crystal & space group & case & method & result \\
\hline
GaAlAsSb & Pmm2 & -1.5% biaxial strain in the (001) plane, other dimensions held & LAK & calculated lowest direct band-gap energy E$_{dir}$ 0.900 eV \\
KLa2NbO6 & C2/m & +3% biaxial strain in the (010) plane, other dimensions held & r²SCAN+D3(BJ) & calculated lowest direct band-gap energy E$_{dir}$ 4.157 eV \\
Sb$_2$SnSe$_5$ & P1 & -2.4% biaxial strain in the (001) plane & LDA & calculated lowest direct band-gap energy E$_{dir}$ 1.179 eV \\
AgRbTe & P6$_3$/mmc & - & WC & calculated lowest direct band-gap energy E$_{dir}$ 0.358 eV \\
OsSi$_4$As$_4$ & P1 & - & PBEsol & calculated lowest direct band-gap energy E$_{dir}$ 1.442 eV \\
Zn$_2$HgCdS$_4$ & P$\bar{4}$2m & - & HSE06 & calculated lowest direct band-gap energy E$_{dir}$ 1.994 eV; orientationally averaged effective hole mass (harmonic average) 0.351 m_e \\
AuYBaTe$_3$ & P2$_1$/m & on the lattice of BaScAuTe3 & B1WC & calculated lowest direct band-gap energy E$_{dir}$ 1.036 eV \\
AuKCsP & P2$_1$/m & - & HSE06 & calculated lowest direct band-gap energy E$_{dir}$ 1.337 eV \\